DFT results

[r2SCAN+rVV10] orthorhombic AgBa2Se3 (Cmcm): average Ag Bader charge = 0.17 e, average Ba Bader charge = 1.44 e, average Se Bader charge = -1.02 e
[r2SCAN] monoclinic Au6HfSc (C2/m): average Sc Bader charge = 1.73 e, average Hf Bader charge = 1.95 e, average Au Bader charge = -0.61 e